h-BN (P63/mmc), B on N's site next to N on B's site, at the measured lattice, charge +1, spin 1/2, about Cs symmetry, nucleus: B with 3 N at 1.37 to 1.45 Å, 1.45 Å from the atom with the most spin; HSE (remark: in a test radical the isotropic part was over 25% off the all-electron value); smallest-magnitude principal value of the ¹¹B hyperfine tensor -6.41 MHz; principal ¹¹B hyperfine coupling constant with the second-largest absolute value -9.17 MHz; largest-magnitude principal value of the ¹¹B hyperfine tensor -12.6 MHz; core spin-polarisation contribution to the ¹¹B Fermi contact term -0.67 MHz
cubic C (Fd-3m, #227), Al–B defect pair (Al_C–B_C), charge +1, spin 1/2, about Cs symmetry, nucleus: B with 3 C at 1.53 Å and 1 Al at 1.92 Å, part of the defect, 3.13 Å from the atom with the most spin; HSE (remark: probably depends on the cell's size; in a test radical the isotropic part was over 25% off the all-electron value); smallest-magnitude principal value of the ¹¹B hyperfine tensor -2.59 MHz; principal ¹¹B hyperfine coupling constant with the second-largest absolute value -4.78 MHz; largest-magnitude principal value of the ¹¹B hyperfine tensor -5.44 MHz; core spin-polarisation contribution to the ¹¹B Fermi contact term -1.19 MHz